Calculated properties

PBEsol ΔSCF on r2SCAN geometries run on wurtzite AlN, H interstitial complexed with a H interstitial (H_i–H_i), charge 0, atom: Al with 1 H at 1.85 Å and 4 N at 1.88 to 1.93 Å, 1.8 Å from the defect (remark: such values missed their lab check, which had only other elements) finished: E_B(Al 2p) − E_B(Al 2p, perfect crystal) = 0.16 eV
r2SCAN ΔSCF run on corundum (Al2O3), Au-on-Al substitution (Au_Al), charge -2, atom: Al with 6 O at 1.87 to 1.96 Å, 3.2 Å from the defect (remark: such values missed their lab check, which had only other elements) finished: E_B(Al 2p) − E_B(Al 2p, perfect crystal) = -1.24 eV, initial-state term of ΔE_B(Al 2p) (defective minus perfect crystal) = -1.24 eV, final-state contribution to the Al 2p core-level shift relative to the perfect crystal = 0.00 eV
PBEsol ΔSCF on HSE06 geometries run on non-crystalline Al2O3 layer over a non-crystalline InGaZn4O7 underlayer, Al atom (bonded to 4 O at 1.79 to 2.08 Å and 1 H at 1.79 Å; bonded to the added H; 0.3 Å into the amorphous InGaZn4O7 from the interface) at an O vacancy with added 2 H (charge +2; 1.2 Å into the amorphous Al2O3 from the interface) in a stack (remark: atoms' shifts narrowly missed their lab check; one small model of the interface; includes a wider rearrangement of the stack; the frozen core made Al's shifts 12% off in test molecules) finished: Al 2p core-level shift relative to the same atom in the defect-free structure = 0.62 eV, initial-state part of the defect-induced Al 2p BE shift (same atom, with vs. without the defect) = 0.83 eV, Al 2p chemical shift due to final-state effects, relative to the same atom in the defect-free system = -0.21 eV
PBEsol ΔSCF on HSE06 geometries run on non-crystalline Al2O3 layer over a non-crystalline SiO2 underlayer, Al atom (bonded to 4 O at 1.73 to 1.84 Å; 3.1 Å from the defect's centre; 2.9 Å into the amorphous Al2O3 from the interface) at interstitial H (charge -1; 2.2 Å into the amorphous Al2O3 from the interface) in a stack (remark: atoms' shifts narrowly missed their lab check; one small model of the interface; includes a wider rearrangement of the stack; the frozen core made Al's shifts 12% off in test molecules) finished: Al 2p core-level shift relative to the same atom in the defect-free structure = 0.20 eV, initial-state part of the defect-induced Al 2p BE shift (same atom, with vs. without the defect) = 0.24 eV, Al 2p chemical shift due to final-state effects, relative to the same atom in the defect-free system = -0.04 eV
PBEsol ΔSCF on r2SCAN geometries run on zinc-blende AlAs (F-43m), As on Al's site, charge +2, atom: Al with 4 As at 2.44 to 2.52 Å, 4.1 Å from the defect (remark: such values missed their lab check, which had only other elements) finished: E_B(Al 2p) − E_B(Al 2p, perfect crystal) = 0.61 eV
PBEsol ΔSCF on HSE06 geometries run on Al2O3/Al0.25Ga0.75N(0001), Al atom (bonded to 3 O at 1.78 to 1.88 Å and 1 N at 1.89 Å; 3.5 Å from the defect's centre; 0.9 Å into the amorphous Al2O3 from the interface at the N face (000-1) of Al0.25Ga0.75N) at an O vacancy (charge +2; 2.9 Å into the amorphous Al2O3 from the interface at the N face (000-1) of Al0.25Ga0.75N) in a stack (remark: atoms' shifts narrowly missed their lab check; one small model of the interface; the glass has partly ordered; includes a wider rearrangement of the stack; atoms move off their sites; the frozen core made Al's shifts 12% off in test molecules; includes this model's interface dipole) finished: Al 2p binding energy shift referenced to the average in the interior of defect-free Al0.25Ga0.75N = 2.33 eV, initial-state term of the Al 2p XPS chemical shift, measured from the mean peak position within the Al0.25Ga0.75N layer of the defect-free model = 1.90 eV, final-state shift ΔE_fin(Al 2p) relative to the defect-free Al0.25Ga0.75N interior mean = 0.43 eV
HSE06 ΔSCF run on non-crystalline ZrO2 layer over a non-crystalline Al2O3 underlayer, Al atom (bonded to 5 O at 1.83 to 1.95 Å; 4.4 Å from the defect's centre; 1.0 Å into the amorphous Al2O3 from the interface) at interstitial H (charge +1; 2.2 Å into the amorphous Al2O3 from the interface) in a stack (remark: atoms' shifts narrowly missed their lab check; one small model of the interface; includes a wider rearrangement of the stack; the frozen core made Al's shifts 12% off in test molecules) finished: ΔBE(Al 2p) vs. the interior mean of defect-free amorphous Al2O3 = 0.42 eV
r2SCAN ΔSCF on HSE06 geometries run on (100)-oriented orthorhombic Hf0.5Zr0.5O2 on amorphous Al2O3, Al atom (bonded to 5 O at 1.77 to 1.95 Å; 4.9 Å into the amorphous Al2O3 from the interface) in a stack (remark: atoms' shifts narrowly missed their lab check; one small model of the interface; the alloy is an ordered stand-in; the frozen core made Al's shifts 12% off in test molecules) finished: E_B − ⟨E_B⟩ for Al 2p (average taken inside the amorphous Al2O3) = -0.07 eV
LAK ΔSCF on r2SCAN geometries run on metal-insulator-metal structure with W(110) electrodes and an amorphous Al2O3 dielectric, Al atom (bonded to 3 O at 1.80 to 1.91 Å, 1 W at 2.65 Å and 1 Al at 2.81 Å; 2.4 Å into the amorphous Al2O3 from the electrode's outer plane) in a stack (remark: atoms' shifts narrowly missed their lab check; one small model of the interface; the stack has a lower, rebuilt form; the shift's zero is unsure by a few tenths of an eV; the frozen core made Al's shifts 12% off in test molecules) finished: ΔBE(Al 2p) vs. the mean in amorphous Al2O3 at 3–5.5 Å from the metal = -1.96 eV
r2SCAN ΔSCF on HSE06 geometries run on amorphous Al2O3 on amorphous InGaZnO4, Al atom (bonded to 4 O at 1.72 to 1.78 Å; 3.4 Å from the defect's centre; 0.9 Å into the amorphous InGaZnO4 from the interface) at an O vacancy with added 2 F (charge 0; 0.5 Å into the amorphous Al2O3 from the interface) in a stack (remark: atoms' shifts narrowly missed their lab check; one small model of the interface; includes a wider rearrangement of the stack; atoms move off their sites; the frozen core made Al's shifts 12% off in test molecules; the band offset between the layers probably has the wrong sign) finished: ΔBE(Al 2p) vs. the interior mean of defect-free amorphous Al2O3 = -0.45 eV
PBEsol ΔSCF on HSE06 geometries run on a-Al2O3/ZnO(11-20), Al atom (bonded to 5 O at 1.80 to 2.03 Å; 1.0 Å into the amorphous Al2O3 from the interface) in a stack (remark: atoms' shifts narrowly missed their lab check; one small model of the interface; the frozen core made Al's shifts 12% off in test molecules) finished: E_B − ⟨E_B⟩ for Al 2p (average taken inside the amorphous Al2O3) = -0.30 eV, initial-state contribution to the Al 2p core-level shift relative to the mean line inside the amorphous Al2O3 = -0.12 eV, Al 2p final-state shift vs. the mean BE inside the a-Al2O3 layer = -0.18 eV
r2SCAN ΔSCF on HSE06 geometries run on amorphous HfO2 on amorphous Al2O3, Al atom (bonded to 3 O at 1.81 to 1.86 Å and 1 Hf at 2.99 Å; 1.6 Å from the defect's centre; 0.2 Å into the amorphous HfO2 from the interface) at an O vacancy (charge -1; spin moment 1 μB; 1.7 Å into the amorphous HfO2 from the interface) in a stack (remark: atoms' shifts narrowly missed their lab check; one small model of the interface; the mean of any spin-split line; includes a wider rearrangement of the stack; the frozen core made Al's shifts 12% off in test molecules; the band offset between the layers probably has the wrong sign) finished: ΔBE(Al 2p) vs. the interior mean of defect-free amorphous Al2O3 = -1.33 eV
PBEsol ΔSCF on r2SCAN geometries run on hexagonal GaN, Al-on-Ga substitution complexed with an O-on-N substitution (Al_Ga–O_N), charge +1, atom: Al with 3 N at 1.87 to 1.88 Å and 1 O at 1.90 Å, part of the defect (remark: such values missed their lab check, which had only other elements) finished: Al 2p BE shift referenced to the aluminum-on-gallium defect with charge 0 = 0.88 eV
HSE06 ΔSCF run on Al2O3/GaN(0001), Al atom (bonded to 6 O at 1.86 to 1.99 Å; 1.7 Å into the amorphous Al2O3 from the interface at the Ga face (0001) of GaN) in a stack (remark: atoms' shifts narrowly missed their lab check; one small model of the interface; the glass has partly ordered; the frozen core made Al's shifts 12% off in test molecules) finished: E_B − ⟨E_B⟩ for Al 2p (average taken inside the amorphous Al2O3) = -0.56 eV
PBEsol ΔSCF on r2SCAN geometries run on amorphous Al2O3 between TiN(001) electrodes with 5.2 more O per nm², Al atom (bonded to 4 O at 1.75 to 1.92 Å; 2.8 Å from the defect's centre; 3.3 Å into the amorphous Al2O3 from the electrode's outer plane) at an O vacancy (1.9 Å into the amorphous Al2O3 from the electrode's outer plane) in a stack (remark: atoms' shifts narrowly missed their lab check; one small model of the interface; the stack has a lower, rebuilt form; the shift's zero is unsure by a few tenths of an eV; the frozen core made Al's shifts 12% off in test molecules) finished: Al 2p binding energy minus its average over sites 3 to 5.5 Å from the metal in amorphous Al2O3 without the defect = 0.42 eV, initial-state term of ΔE_B(Al 2p) relative to the mean E_B at 3–5.5 Å from the metal in defect-free amorphous Al2O3 = 0.47 eV, final-state relaxation contribution to the Al 2p BE shift relative to the average for atoms 3 to 5.5 Å from the metal in pristine amorphous Al2O3 = -0.05 eV
HSE06 ΔSCF run on Al2O3/Si(001) stack, Al atom (bonded to 6 O at 1.82 to 2.28 Å; 3.7 Å into the amorphous Al2O3 from the interface) in a stack (remark: atoms' shifts narrowly missed their lab check; one small model of the interface; the frozen core made Al's shifts 12% off in test molecules) finished: E_B − ⟨E_B⟩ for Al 2p (average taken inside the amorphous Al2O3) = 0.15 eV
PBEsol ΔSCF on r2SCAN geometries run on rhombohedral LaAlO3 (R-3c), H interstitial (H_i), charge +1, atom: Al with 6 O at 1.81 to 2.07 Å, 2.0 Å from the defect (remark: such values missed their lab check, which had only other elements) finished: E_B(Al 2p) − E_B(Al 2p, perfect crystal) = 0.33 eV
r2SCAN ΔSCF run on indium gallium zinc oxide InGaZnO4 (P2/m), Al-on-Zn substitution complexed with a Zn vacancy (Al_Zn–V_Zn), Ga and Zn ordered in rows, charge -1, atom: Al with 5 O at 1.81 to 1.97 Å, part of the defect (remark: such values missed their lab check, which had only other elements) finished: Al 2p BE shift referenced to the aluminum-on-gallium defect with charge 0 = -0.20 eV, Al 2p initial-state CLS vs. Al_Ga (q = 0) = -0.22 eV, final-state relaxation contribution to the Al 2p BE shift (reference: Al on the Ga sublattice at charge 0) = 0.02 eV
PBEsol ΔSCF on r2SCAN geometries run on diamond cubic Si (Fd-3m), Al at a substitutional site complexed with a F interstitial (Al_Si–F_i), charge 0, atom: Al with 1 F at 1.79 Å and 3 Si at 2.39 Å, part of the defect (remark: such values missed their lab check, which had only other elements; one k-point can split like atoms by about 0.3 eV) finished: Al 2p BE shift referenced to the aluminum-on-silicon defect with charge -1 = 1.20 eV
r2SCAN ΔSCF run on low quartz (SiO2), Al-on-Si substitution complexed with a Ge-on-Si substitution (Al_Si–Ge_Si), charge -1, atom: Al with 4 O at 1.73 to 1.74 Å, part of the defect (remark: such values missed their lab check, which had only other elements) finished: Al 2p BE shift referenced to the aluminum-on-silicon defect with charge -1 = 0.01 eV, Al 2p initial-state CLS vs. Al_Si (q = -1) = 0.06 eV, final-state relaxation contribution to the Al 2p BE shift (reference: Al on the Si sublattice at charge -1) = -0.05 eV
r2SCAN ΔSCF on HSE06 geometries run on Al2O3 on the As-terminated GaAs(001) surface, Al atom (bonded to 4 O at 1.75 to 1.80 Å; 2.3 Å into the amorphous Al2O3 from the interface) in a stack (remark: atoms' shifts narrowly missed their lab check; one small model of the interface; the frozen core made Al's shifts 12% off in test molecules) finished: E_B − ⟨E_B⟩ for Al 2p (average taken inside the amorphous Al2O3) = 0.10 eV
r2SCAN ΔSCF on HSE06 geometries run on Al2O3 on As-terminated In0.5Ga0.5As(001), Al atom (bonded to 4 O at 1.82 to 2.01 Å and 1 As at 2.50 Å; 1.3 Å into the amorphous Al2O3 from the interface) in a stack (remark: atoms' shifts narrowly missed their lab check; one small model of the interface; the alloy is an ordered stand-in; the frozen core made Al's shifts 12% off in test molecules) finished: E_B − ⟨E_B⟩ for Al 2p (average taken inside the amorphous Al2O3) = -0.68 eV
r2SCAN ΔSCF run on Ti3AlC(001)/m-HfO2(001)/Ti3AlC(001) stack, Al atom (bonded to 1 O at 1.83 Å and 8 Ti at 2.67 to 3.16 Å; bonded to the added O; 4.1 Å into the electrode from the electrode's outer plane) at interstitial O (4.1 Å into the electrode from the electrode's outer plane) in a stack (remark: atoms' shifts narrowly missed their lab check; one small model of the interface; the stack's own moments are left out; the frozen core made Al's shifts 12% off in test molecules) finished: Al 2p BE shift vs. the mean BE inside the defect-free electrode = 0.48 eV
PBEsol ΔSCF on HSE06 geometries run on Al2O3 on (0001) 4H-SiC, Al atom (bonded to 4 O at 1.77 to 1.89 Å; 3.1 Å into the amorphous Al2O3 from the interface at the Si face (0001) of 4H-SiC) in a stack (remark: atoms' shifts narrowly missed their lab check; one small model of the interface; the frozen core made Al's shifts 12% off in test molecules) finished: E_B − ⟨E_B⟩ for Al 2p (average taken inside the amorphous Al2O3) = -0.41 eV, initial-state contribution to the Al 2p core-level shift relative to the mean line inside the amorphous Al2O3 = -0.32 eV, Al 2p final-state shift vs. the mean BE inside the a-Al2O3 layer = -0.09 eV